Calculated properties

crystal; symmetry; functional; result
monoclinic KAuBrCl₂; C2/m; r²SCAN+rVV10; "electron DOS effective mass 2.2 m_e; effective density of states at the conduction band edge at 300 K 8.2e+19 cm⁻³; energy of the next conduction band above the lowest one 3.30 eV; mh* 3.1 m_e; density of states effective mass of holes 7.2 m_e; effective density of states for holes at T = 300 K 4.8e+20 cm⁻³"
Tl2TcBr5Cl; I4mm; r²SCAN+rVV10; "electron DOS effective mass 1.5 m_e; effective density of states at the conduction band edge at 300 K 4.5e+19 cm⁻³; splitting between the lowest CB and the next like-spin CB 0.19 eV; mh* 2.3 m_e; density of states effective mass of holes 3.5 m_e; effective density of states for holes at T = 300 K 1.6e+20 cm⁻³"
monoclinic C₅H₇Cl₃N₂O; P2₁/c; r²SCAN+rVV10; "electron DOS effective mass 5.8 m_e; effective density of states at the conduction band edge at 300 K 3.5e+20 cm⁻³; energy of the next conduction band above the lowest one 0.00 eV; mh* 3.5 m_e; density of states effective mass of holes 4.9 m_e; effective density of states for holes at T = 300 K 2.8e+20 cm⁻³"
triclinic Ag₂Mo₂O₇; -; r²SCAN; "electron DOS effective mass 4.2 m_e; effective density of states at the conduction band edge at 300 K 2.2e+20 cm⁻³; energy of the next conduction band above the lowest one 0.04 eV; mh* 3.4 m_e; density of states effective mass of holes 3.9 m_e; effective density of states for holes at T = 300 K 1.9e+20 cm⁻³"